First-principles data

With r²SCAN, we obtain for Nb3 O6 Sr1 in P-6 (remark: the magnetic order is undecided) a largest atomic magnetic moment of 0.08 μB, a magnetization of 0.02 T and an absolute value of the spin polarization at EF of 24 %.
Calculations on Mo1 S4 Ta1 in Pmma with r²SCAN yield a largest atomic magnetic moment of 0.27 μB, a magnetization of 0.00 T and a FM stabilisation energy against the most favourable competing order of -13 meV per magnetic atom.
With r²SCAN, we obtain for Fe2As in P4/nmm a largest atomic magnetic moment of 2.94 μB, a magnetization of 0.00 T, an absolute value of the spin polarization at EF of 0.00 % and a FM stabilisation energy against the most favourable competing order of -4.5 meV per magnetic atom. Experimentally, it has an ordered moment of 1.28 μB (Cu2Sb type, for Fe, M(I) site).
Calculations on Cr1 Nb15 Ni8 O48 in P1 with r2SCAN+U (remark: the magnetic order is undecided) yield a largest atomic magnetic moment of 1.78 μB, a magnetization of 0.04 T and a FM stabilisation energy against the most favourable competing order of -11 meV per magnetic atom.
With r2SCAN+U, we obtain for Ga1 O3 V1 in P6_3/mmc (remark: the magnetic order is undecided) a largest atomic magnetic moment of 1.62 μB, a magnetization of 0.45 T and a FM stabilisation energy against the most favourable competing order of 0.0 meV per magnetic atom.
With r²SCAN, we obtain for B1 Fe1 Ni1 in Fmmm a largest atomic magnetic moment of 2.33 μB, a magnetization of 1.10 T, an absolute value of the spin polarization at EF of 50 % and a FM stabilisation energy against the most favourable competing order of 56 meV per magnetic atom.
With r²SCAN, we obtain for Ca7 F16 Gd1 in P-6m2 (remark: the magnetic order is undecided) a largest atomic magnetic moment of 6.40 μB, a magnetization of 0.26 T and an absolute value of the spin polarization at EF of 79 %.
With r2SCAN+U, we obtain for As2 Fe1 Ga1 O8 in C2 (remark: the magnetic order is undecided) a largest atomic magnetic moment of 3.84 μB, a magnetization of 0.32 T and a FM stabilisation energy against the most favourable competing order of 0.0 meV per magnetic atom.
Calculations on Co4 Ir1 Pd4 in C2/m with r²SCAN yield a largest atomic magnetic moment of 2.21 μB, a magnetization of 1.01 T, an absolute value of the spin polarization at EF of 59 % and a FM stabilisation energy against the most favourable competing order of 40.3 meV per magnetic atom.
With HSE, we obtain for Al1 La2 O6 V1 in C2/m a largest atomic magnetic moment of 1.49 μB, a magnetization of 0.00 T and a FM stabilisation energy against the most favourable competing order of -2 meV per magnetic atom.
Calculations on Hf1 La2 Mn1 O6 in P2_1/c with r2SCAN+U yield a largest atomic magnetic moment of 4.25 μB, a magnetization of 0.00 T and a FM stabilisation energy against the most favourable competing order of -2 meV per magnetic atom.
Calculations on Cu4Mg4NiO9 in Imm2 with HSE yield a largest atomic magnetic moment of 1.67 μB and a magnetization of 0.00 T.